DFT results

## Sr2Pd4ZnGa3 in P-4m2
r2SCAN results
resistivity times mean free path along worst axis: 25.1 ×10⁻¹⁶ Ω m²

## HgBiSb in I4mm, #107
r2SCAN+rVV10 results
resistivity times mean free path along worst axis: 24.8 ×10⁻¹⁶ Ω m²